When a Ga atom (bonded to 4 O; 3.96 Å from the defect) at interstitial H (charge -1; as H on metal; nearest metals Zn at 1.6 Å, Zn at 2.0 Å, Zn at 3.2 Å, Ga at 3.2 Å and Zn at 3.5 Å) in non-crystalline Ga-Zn oxide of metal composition Ga:Zn = 1:1 is calculated with r²SCAN (remark: such values missed their lab check; a learned potential made the glass; usually not the lowest form at this charge), the ⁷¹Ga quadrupole coupling C_Q (eQV_zz/h) is -21.6 MHz and the quadrupolar asymmetry parameter ηQ is 0.51. When Ag on La's site in cubic La2O3 (space group Ia-3) (on the 24d site with 6 O neighbours at a mean 2.45 Å) is calculated with DD-RSH-CAM (remark: less sure for a partly filled d or f shell; r2SCAN misplaces the host's 4f levels; the host's gap may be too wide), the (-2/-4) charge transition level above the VBM is 5.70 eV and the (-2/-4) charge transition level below the CBM is 0.52 eV. When CH3 on Ir(111) with 3.9 preadsorbed CO per nm² (slab area 1.03 × 10⁻¹⁴ cm² per cell) is calculated with RPBE//rev-vdW-DF2 (remark: the same calculation in rev-vdW-DF2 missed its lab check on clean surfaces), the adsorbate binding energy (negative = attractive) is -1.35 eV and the ΔE_ads relative to the clean surface (positive = weaker adsorption) is 0.34 eV. We ran r²SCAN on HSE06 geometries on the Zn_Ga–V_N pair in wurtzite GaN (space group P63mc) (charge +1, spin 1/2, about Cs symmetry, nucleus: Ga with 4 N at 1.93 to 1.99 Å, 6.24 Å from the atom with the most spin) (remark: this charge is never the stable one; rough, as it's sensitive to the k-mesh; the isotropic part lacks core polarization; in a test radical the isotropic part was over 25% off the all-electron value) and found that its Fermi contact term for ⁶⁹Ga is 27.0 MHz and its axial hyperfine coupling constant b of ⁶⁹Ga (with A∥ = a + 2b) is 1.26 MHz.